Calculations on the intermetallic NbWMn4 (10-10) surface in P6_3mc, no. 186 with r²SCAN yield an electron work function of 4.1 eV.

With r²SCAN, we obtain for the (112) facet of manganese niobium antimonide Mn2NbSb in I4/mmm, no. 139 an electron work function of 4.1 eV.

With r²SCAN, we obtain for the intermetallic PtHg (10-13) surface in P6/mmm, no. 191 an electron work function of 5.0 eV.

With r²SCAN, we obtain for the intermetallic PtIn3 (010) surface in Immm, no. 71 an electron work function of 3.9 eV.